At the ωB97M-V without VV10//ωB97X-D3(BJ) level, gaseous BI2 (name: boron diiodide) (remark: not checked against measurements) shows a mean static electronic polarizability of 13.1 Å³.

At the r2SCAN with semicore states level, an O atom (bonded to 2 Ga and 2 Zn at 1.85 to 2.36 Å) in amorphous In-Ga-Zn-O (In:Ga:Zn = 2:1:2) (non-defective cell, melt-quench realization 3) (remark: such values missed their lab check; a learned potential made the glass) shows a quadrupole coupling C_Q of ¹⁷O of 2.61 MHz.

According to r2SCAN ΔSCF on r2SCAN+rVV10 geometries, a C atom (bonded to H and 2 C, and to Mo of the surface; C-C 1.43 to 1.45 Å, C-surface Mo 2.58 Å; one of 2 alike) of intact adsorbed benzotriazole on clean (110) surface of molybdenum (adsorption density 0.89 nm⁻²) (remark: its lab check passed, but had no case like this) has a core-level C 1s binding energy (from the Fermi level, calibrated to one measured line) of 284.64 eV.

At the optB88-vdW//r2SCAN+rVV10 level, the reaction O-[C5H13O2Si]* + Hf(NMe2)4 → O-Hf(NMe2)3* + [C5H13O2Si]NMe2* (Hf(NMe2)4 = tetrakis(dimethylamido)hafnium) at a full inhibitor layer of trimethoxy(propyl)silane (bound by Si(nPr)(OMe)3 + H* → SiC5H13O2* + CH4O; 2.5 per nm²), less one molecule per cell, on a-HfO2 with an OH site density of 6.7 sites/nm² (supercell area of 1.19 nm²) (remark: not checked against measurements; from a constrained structure, not a true saddle; one patch of a glass that a learned potential made; the true top may be higher) shows a transition-state energy (relative to the separated reactants) of 0.33 eV and an activation barrier (from the adsorbed state) of 1.53 eV.

According to r2SCAN + harmonic transition-state theory, a Ge dangling bond (backed by three Ge) near the interface of GeO2 on Ge(001) (0.9 Å into the Ge from interface 1, total charge 0, reaction: Ge-H + H2O → Ge-OH + H2) (remark: one path at one site in one model; only H's modes are counted; no tunnelling; not checked against measurements) has a kinetic isotope effect on the forward rate, hydrogen over deuterium (at 125 °C) of 4.7 and a kinetic isotope effect on the forward rate, hydrogen over deuterium (at 400 °C) of 2.7.

At the rev-vdW-DF2 level, the surface reaction CH4_ads → CH3_ads + H_ads on Ir(111) with 5.8 × 10¹⁴ cm⁻² of preadsorbed I (A = 1.03 nm²) (remark: this method missed its lab check on clean surfaces' barriers) shows an activation barrier from the adsorbed reactant of 0.89 eV, a reverse activation barrier from the separately adsorbed products of 0.83 eV, an energy of the transition state relative to the gas-phase reactant of 0.66 eV and an energy of the transition state less that on the clean surface, both relative to the gas of 0.21 eV.

At the DD-RSH-CAM level, F-site Cl (ClF) in fluorite calcium difluoride (remark: the carriers may be the host's own; a charge may not be stable; the host's gap may be too wide) shows a transition level above valence band (+4/+2) of 3.05 eV, a transition level below conduction band (+4/+2) of 10.30 eV, a transition level above valence band (+2/0) of 4.25 eV and a transition level below conduction band (+2/0) of 9.09 eV.

According to r2SCAN+rVV10, the reaction NH2* + H* → NH3(g) (recombinative desorption) at two neighbouring top atoms (Sc-NH2 and Ga-H) on otherwise hydrogen-covered GaN(0001) surface (H on 3 of every 4 surface atoms, 1.05 nm² slab cell) (remark: the surface rearranged as it relaxed) has a Bader charge of the reacting Ga atom at the transition state of 0.97 e, a Bader charge of the reacting Sc atom at the transition state of 1.94 e, a Bader charge of the reacting H atom at the transition state of 0.08 e and a Bader charge of the reacting N atom at the transition state of -1.25 e.